formula & symmetry & theory & result \\
\hline
PrV2O6(IO3) & Pbcm & r2SCAN meta-GGA & rms displacement at 298 K (I, a) 0.075 Å; rms displacement at 298 K (I, b) 0.091 Å; rms displacement at 298 K (I, c) 0.074 Å; rms displacement at 298 K (O, a) 0.107 Å; rms displacement at 298 K (O, b) 0.120 Å; rms displacement at 298 K (O, c) 0.103 Å \\
triclinic BaLaBiNiO$_{6}$ & No. 1 & r²SCAN+U & rms displacement at 298 K (Ba, a) 0.079 Å; rms displacement at 298 K (Ba, b) 0.079 Å; rms displacement at 298 K (Ba, c) 0.078 Å; rms displacement at 298 K (La, a) 0.085 Å; rms displacement at 298 K (La, b) 0.087 Å; rms displacement at 298 K (La, c) 0.087 Å \\
hexagonal Ba$_{3}$Sr$_{3}$As$_{4}$P$_{2}$ & No. 189 & r²SCAN+rVV10 & rms displacement at 298 K (Ba, c) 0.099 Å; rms displacement at 298 K (Ba, perpendicular to c) 0.101 Å; rms displacement at 298 K (Sr, c) 0.105 Å; rms displacement at 298 K (Sr, perpendicular to c) 0.101 Å; rms displacement at 298 K (As, c) 0.099 Å; rms displacement at 298 K (As, perpendicular to c) 0.111 Å \\
monoclinic PrHo$_{3}$S$_{6}$ & No. 11 & r2SCAN meta-GGA & rms displacement at 298 K (Pr, a) 0.082 Å; rms displacement at 298 K (Pr, b) 0.075 Å; rms displacement at 298 K (Pr, c) 0.084 Å; rms displacement at 298 K (Ho, a) 0.088 Å; rms displacement at 298 K (Ho, b) 0.082 Å; rms displacement at 298 K (Ho, c) 0.084 Å \\
trigonal Ag$_{5}$MgSbO$_{6}$ & No. 163 & r2SCAN meta-GGA & rms displacement at 298 K (Ag, c) 0.124 Å; rms displacement at 298 K (Ag, perpendicular to c) 0.104 Å; rms displacement at 298 K (Mg, c) 0.087 Å; rms displacement at 298 K (Mg, perpendicular to c) 0.084 Å; rms displacement at 298 K (Sb, c) 0.064 Å; rms displacement at 298 K (Sb, perpendicular to c) 0.071 Å \\
orthorhombic CaAuIn$_{2}$ & No. 63 & r2SCAN meta-GGA & rms displacement at 298 K (Ca, a) 0.107 Å; rms displacement at 298 K (Ca, b) 0.103 Å; rms displacement at 298 K (Ca, c) 0.125 Å; rms displacement at 298 K (Au, a) 0.095 Å; rms displacement at 298 K (Au, b) 0.106 Å; rms displacement at 298 K (Au, c) 0.109 Å \\
orthorhombic CoVO$_{4}$ & No. 63 & r²SCAN+U & rms displacement at 298 K (Co, a) 0.054 Å; rms displacement at 298 K (Co, b) 0.058 Å; rms displacement at 298 K (Co, c) 0.053 Å; rms displacement at 298 K (V, a) 0.054 Å; rms displacement at 298 K (V, b) 0.056 Å; rms displacement at 298 K (V, c) 0.064 Å \\
tetragonal CaFe$_{2}$P$_{2}$ & No. 139 & r2SCAN meta-GGA & rms displacement at 298 K (Ca, c) 0.103 Å; rms displacement at 298 K (Ca, perpendicular to c) 0.096 Å; rms displacement at 298 K (Fe, c) 0.097 Å; rms displacement at 298 K (Fe, perpendicular to c) 0.071 Å; rms displacement at 298 K (P, c) 0.095 Å; rms displacement at 298 K (P, perpendicular to c) 0.081 Å \\